Computed values

Q: What does r2SCAN meta-GGA give for LaAg2Al3 in P6/mmm?
A: The r2SCAN resistivity of a square wire of width 8 nm at 300 K, including any spin-orbit correction is 34.0 micro-ohm cm, the electron Drude lifetime τD at T = 300 K from r2SCAN, with spin–orbit correction if any is 14.1 fs, the r2SCAN Ziman electron-phonon resistivity at 77 K, SOC-corrected where applicable is 2.97 micro-ohm cm, the Drude plasma energy at the r2SCAN level, with any correction for the spin-orbit interaction is 4.46 eV, the r2SCAN phonon-limited temperature coefficient of resistivity α at 300 K with any correction for spin-orbit coupling is 0.362 % per K and the maximum-to-minimum directional resistivity ratio from r2SCAN with any spin-orbit coupling correction is 1.04.

Task: estimate the r²SCAN+U+rVV10 result for the orthorhombic perovskite CaMnO3 (120) surface.
Answer: surface energy σ 1.76 J m⁻²

Q: What does r2SCAN meta-GGA give for Sr2IrGa in Amm2?
A: The volume is 28.3 A^3/atom.

Q: What does r2SCAN meta-GGA give for Hf3Nb2B6 in Cmmm?
A: The modulus of rigidity (G) is 198 GPa and the Young's modulus is 465 GPa.